{"formula": "Ag at the Σ7 (321)[-111] symmetric tilt grain boundary in fcc Ir", "case": "substituting for Ir, 1.21 solute atoms per nm²", "xc": "r2SCAN + Landauer transport", "remark": "this method missed its lab check on pure metals' clean boundaries; may not be converged", "increase in resistance-area product over the clean boundary [fΩ m²]": -0.006, "specific resistance (resistance × area) [fΩ m²]": 0.749, "R̄ [%]": 60.0, "specific Landauer conductance (per unit area) [×10¹⁵ S/m²]": 0.8009}
{"formula": "atomic Si on the Al/Ru-terminated RuAl(110) surface", "case": "1.3 Si atoms/nm², most stable site", "xc": "rev-vdW-DF2", "remark": "this method missed its lab check on pure metals", "adsorption energy of Si referenced to solid Si, negative if exothermic [eV]": -1.11}
{"formula": "a bilayer of ZrSSe (S-Zr-Se from the bottom) with its upper layer shifted 5/12 of the cell's long diagonal from AbC CbA stacking", "case": "sites lettered from the bottom, anions in capitals, AbC AcB is at 1/3", "xc": "r2SCAN+rVV10", "remark": "not checked against measurements", "total energy relative to the AbC AcB stacking [meV per unit cell]": 6.67, "distance from the top atomic plane of the lower layer to the bottom atomic plane of the upper layer [Å]": 3.170, "electrostatic potential jump from the vacuum below to the vacuum above [mV]": -102.4}
{"formula": "wurtzite GaN", "sg": "P63mc", "case": "B on Ga's site next to a vacancy of N, charge +3, Cs symmetry, local vibrational mode: the 2nd highest of 9", "xc": "DFT-r2SCAN", "fractional contribution of the defect's boron atom to the kinetic energy of the mode": 0.66, "modal KE fraction (N neighbour, 1.53 Å from defect B)": 0.10, "proportion of the vibrational mode's kinetic energy carried by an N neighbour 1.52 Å away from the B of the defect (greater share of 2 such neighbours)": 0.10, "kinetic energy distribution (KED) fraction for the more weakly contributing of 2 N atoms located 1.52 Å from the defect B": 0.08, "vibration angle of the defect's B atom with respect to the c-axis [°]": 19}
{"formula": "Janus monolayer of SnS-type SnSiSe2 with the SiSe half above and the SnSe half below", "case": "energy-minimized from a polar starting model", "xc": "HSE06 on r2SCAN+rVV10 geometries", "remark": "not checked against measurements; another form is lower than the polar one", "in-plane polarization P_2D [pC/m]": 492, "step in the planar-averaged electrostatic potential, upper vacuum minus lower [V]": -0.906, "Z_eff per metal atom over its polar displacement [e]": 4.4}
{"formula": "clean (111) surface of palladium", "case": "C atom (in C5H5Mg; bonded to H, 2 C and Mg; one of 5 alike) of reacted MgCp2 (split into C5H5Mg (on Pd) and C5H5 (on Pd)), θ = 0.95 nm⁻²", "xc": "r2SCAN ΔSCF on r2SCAN+rVV10 geometries", "remark": "not checked against measurements; other products may be lower", "initial-state part of the C 1s shift (relative to C bonded to H, 2 C and Mg in gaseous MgCp2, after adding the adsorbate-free surface's work function) [eV]": 0.92}
{"formula": "monoclinic ZrO2", "sg": "P21/c", "case": "N on O's site next to Y on Zr's site, charge +1, spin 1/2, on the O site with 3 Zr at a mean 2.09 Å, about C1 symmetry, nucleus: Zr with 7 O at 2.04 to 2.30 Å, 3.14 Å from the atom with the most spin", "xc": "PBEsol on HSE06 geometries", "remark": "the isotropic part lacks core polarization", "⁹¹Zr anisotropic hyperfine coupling constant b (A∥ = a + 2b) [MHz]": -3.43}
{"formula": "SiH2I2* scission to SiHI2* + H* on Si-terminated PtSi (011) (axis convention b < a < c) precovered by 6.3 I nm⁻²", "case": "slab cell with a surface area of 1.58 nm²", "xc": "RPBE//rev-vdW-DF2", "remark": "it binds differently on the clean surface", "transition-state energy relative to that on the clean surface, both referenced to the gas phase [eV]": 2.79}